Computed values

Ti2Mo3Si3 (space group Ibam, orthorhombic), (010) facet, 9.7-Å-thick slab / vdW-DF3-opt1 / D(E) averaged from about 0.2 eV below to about 0.2 eV above E_F: 0.771 states/eV per atom
Li2CdSiTe3Se (space group Cm, monoclinic) / r2SCAN meta-GGA (remark: doubtful) / reciprocal of the direction-averaged inverse hole effective mass: 0.798 mₑ
gallium tantalate (space group Pbcn, orthorhombic), (010) facet, 17.4-Å-thick slab / HISS / conduction band minimum below the vacuum level: 3.3 eV
Ag2Cu (space group P4/nmm, tetragonal), (001) facet, 11.1-Å-thick slab / r2SCAN meta-GGA / surface energy γ: 1.0 J/m2
Ca8SnPbO10 (space group P4, tetragonal) / r2SCAN meta-GGA (remark: doubtful: it includes the strain energy of another functional's geometry) / enthalpy of mixing ΔH_mix from the I4 end members Ca4PbO5 and Ca4SnO5: 1.644 meV atom⁻¹
hP6-tungsten diboride, (10-10) facet, 7.6-Å-thick slab / r2SCAN meta-GGA / calculated band gap: 0.0 eV
GaAlTe3 (space group Cc, monoclinic), (010) facet, 6.3-Å-thick slab / HSE06 hybrid DFT / surface energy γ: 0.3 J/m2
Cu2CoSiO5 (space group C2/m, monoclinic), neutral antisite Si on the Co sublattice (Si_Co), vs. pure elements, 36 atoms/cell / DFT (PBEsol) / E_f: -3.4 eV
TiNbPdZn (space group P4mm, tetragonal), (110) facet, 5.9-Å-thick slab / r2SCAN meta-GGA / E_vac − E_F: 4.0 eV
K4BeP2 (space group R-3m, rhombohedral), (11-20) facet, 13.8-Å-thick slab / WC (remark: doubtful: it includes the strain energy of another functional's geometry) / surface energy γ: 0.4 J/m2
CaPtZnAl2 (space group I4mm, tetragonal) / r2SCAN+D3(BJ)-ATM / D(E) averaged from about 0.4 eV below to about 0.4 eV above E_F: 0.447 states/eV per atom
TaNbAu2 (space group Cmm2), (010) surface, 6.3 Å film / MS-B86bl / E_vac − E_F: 4.3 eV